Mg4La2RhAg (Amm2), Y substituting for La (13-fold site), 1 in 8
functional: r2SCAN+SOC
density of states within about 0.4 eV of the Fermi level: 0.566 states/eV per atom

NbSi7C8 (P-4m2, no. 115), indium substituting for silicon (InSi) (site 3 of 3), 1-in-14 replacement
functional: r2SCAN+SOC
density of states within about 0.4 eV of the Fermi level: 0.197 states/eV per atom

tetragonal Sr2CoOsO6
functional: r2SCAN meta-GGA
density of states within about 0.4 eV of the Fermi level: 0.546 states/eV per atom
spin polarisation near the Fermi level: 23.21 %
largest spin moment on one atom: 2.788 μB

AsP3 (R3m), Se substituting for As, 1 in 16
functional: r2SCAN+D3(BJ)
density of states within about 0.4 eV of the Fermi level: 0.184 states/eV per atom

LaCu2GaGe (I4mm), Au substituting for Ga, 1 in 5
functional: DFT (PBEsol)
density of states within about 0.4 eV of the Fermi level: 0.423 states/eV per atom

Ti6AuGa5 (Immm)
functional: r2SCAN+SOC
density of states within about 0.4 eV of the Fermi level: 0.786 states/eV per atom

Mg14CuBi (P-6m2, no. 187)
functional: HSE12
density of states within about 0.4 eV of the Fermi level: 0.344 states/eV per atom

Ba8RhPt3 (R-3m, no. 166), neutral oxygen in an interstitial position (O_i), supercell size: 24 atoms
functional: r2SCAN+D3(BJ)-ATM
density of states within about 0.4 eV of the Fermi level: 0.562 states/eV per atom